compound & space group & method & imaginary part of the dielectric constant due to interband transitions at 0.5 eV & imaginary part of the dielectric constant due to interband transitions at 0.75 eV & imaginary part of the dielectric constant due to interband transitions at 1 eV & imaginary part of the dielectric constant due to interband transitions at 1.25 eV & imaginary part of the dielectric constant due to interband transitions at 1.5 eV & imaginary part of the dielectric constant due to interband transitions at 2 eV \\
\hline
InSbSe2 & R-3m & r2SCAN+rVV10 & 40 & 39 & 41 & 56 & 55 & 35 \\